SOGGA gives a neutral In-on-Sn antisite in SnIn2GeP4 (Fmm2) (32-atom cell, from the pure elements) (remark: doubtful: it includes the strain energy of another functional's geometry) an E_f of -0.15 eV. rVV10 gives a neutral As vacancy in UAsS (I4/mmm) (30-atom cell, from the pure elements) (remark: doubtful: it includes the strain energy of another functional's geometry) an E_f of 0.68 eV. HSE06 predicts that a neutral Zn-on-Ga antisite in SrCa2Zn2Ga2 (R-3m) (28-atom cell, from the pure elements) (remark: doubtful: it includes the strain energy of another functional's geometry) has an E_f of 0.73 eV. PBEsol gives a neutral Bi-on-La antisite (site 1 of 3) in La7Bi3N2 (I4/mmm) (24-atom cell, from the pure elements) an E_f of 0.37 eV. OFR2 predicts that a neutral Ga vacancy (site 4 of 4) in Ga2AlAsSb2 (Pm) (24-atom cell, from the pure elements) (remark: doubtful: it includes the strain energy of another functional's geometry) has an E_f of 2.52 eV. BLYP predicts that a neutral Ag-on-In antisite in AgInGa2 (P4/mmm) (32-atom cell, from the pure elements) (remark: doubtful: it includes the strain energy of another functional's geometry) has an E_f of -0.36 eV. PBEsol gives a neutral Zn vacancy in IrZnGa (P-62m) (27-atom cell, from the pure elements) an E_f of 1.58 eV. r2SCAN predicts that a neutral native Cu interstitial in BaCu2O3 (Cmmm) (36-atom cell, from the pure elements) has an E_f of 0.85 eV. HSE06 predicts that a neutral Sn vacancy (8-fold site) in AgAu3Cu2Sn2 (Pm) (32-atom cell, from the pure elements) (remark: doubtful: it includes the strain energy of another functional's geometry) has an E_f of 0.69 eV. r2SCAN predicts that a neutral Pd vacancy (site 1 of 3) in Ca2Pd4ZnSb3 (P-4m2) (30-atom cell, from the pure elements) has an E_f of 1.09 eV. PBEsol predicts that a neutral N vacancy (site 1 of 8) in YSc6InN8 (R3m) (48-atom cell, from the pure elements) has an E_f of 3.28 eV. SOGGA gives neutral interstitial O in AgIn2 (Fm-3m) (24-atom cell, Ag-rich) (remark: doubtful: it includes the strain energy of another functional's geometry) an E_f of -0.97 eV. HSE06 gives a neutral O vacancy (2-fold site) in KNaTa2O6 (Amm2) (40-atom cell, from the pure elements) (remark: doubtful: it includes the strain energy of another functional's geometry) an E_f of 6.29 eV. r2SCAN predicts that a neutral C vacancy (site 2 of 2) in Ti6TaAlC4 (P-6m2) (48-atom cell, from the pure elements) has an E_f of 2.31 eV. r2SCAN gives a neutral Te-on-S antisite in CaScCuS2Te (Cmcm) (36-atom cell, from the pure elements) an E_f of 1.25 eV. MACE-MPA-0 (machine-learned potential) gives a neutral O vacancy in BeO (Pm-3n) (48-atom cell, O-rich) an E_f of 7.96 eV.